Calculated properties

sapphire (aluminum(III) oxide), vanadium substitutional on Al, charge 0, spin 1, about C3 symmetry, nucleus: Al with 6 O at 1.84 to 1.98 Å, 3.24 Å from the atom with the most spin, mean of 3 alike / PBEsol on HSE06 geometries (remark: the isotropic part lacks core polarization) / isotropic ²⁷Al hyperfine coupling a: 7.34 MHz / axial ²⁷Al hyperfine coupling b (A∥ = a + 2b): 0.78 MHz
wurtzite AlN (P63mc), B on Al's site next to O on N's site, charge 0, spin 1/2, about Cs symmetry, nucleus: Al with 4 N at 1.87 to 1.90 Å, 4.82 Å from the atom with the most spin, mean of 2 alike / DD-PBE0 on HSE06 geometries (remark: the isotropic part lacks core polarization) / isotropic ²⁷Al hyperfine coupling a: 15.9 MHz / axial ²⁷Al hyperfine coupling b (A∥ = a + 2b): 0.83 MHz